Calculated properties

Task: estimate the r2SCAN result for TiV2B6 (space group P6/mmm).
Answer: cell volume per atom 8 Å³ per atom